Computed values

With MS-PBEl, we obtain for HfWGe2Si2 (#99) (at the lattice parameters of NbWGe2Si2) a density of states within about 0.2 eV of the Fermi energy of 0.283 states/eV per atom.
With AM05, we obtain for InSn (#70) a density of states within about 0.4 eV of the Fermi energy of 0.494 states/eV per atom.
Calculations on K3TeF (#221) with HSE06 hybrid DFT yield a calculated energy gap of 3.3 eV.
With r2SCAN meta-GGA, we obtain for Al4SiGe3P4 (Cm) a calculated energy gap of 0.9 eV.